DFT results

- trigonal Bi6 Mg10 Mn1 Te2 (No. 156): r2SCAN+rVV10 formation energy -0.40 eV atom⁻¹
- triclinic Ba1 Ni2 O6 Ti1 (No. 1): r2SCAN+U atomic volume 11.6 Å³/atom
- triclinic Be3 Bi2 P4 (No. 1): r2SCAN+rVV10 atomic volume 20.1 Å³/atom
- monoclinic Ca1 Ir3 (No. 7): r²SCAN mass density 14.61 g/cm³, energy relative to the most stable decomposition products 59 meV per atom, cohesive energy of the solid 6.21 eV atom⁻¹, electronic density of states at the Fermi level N(E_F) 0.87 per eV per atom
- hexagonal H1 Ni3 Sc1 (No. 194), (10-13)-oriented surface, spin polarisation off: r²SCAN surface energy 1.98 J/m2
- monoclinic O7 Ta2 Zr1 (No. 15): r²SCAN atomic volume 12.3 Å³/atom
- orthorhombic Ni2 O5 Zn1 Zr1 (No. 63): r2SCAN+U atomic volume 10.0 Å³/atom
- trigonal Hf1 La1 Mn1 O5 (No. 157): r2SCAN+U atomic volume 13.0 Å³/atom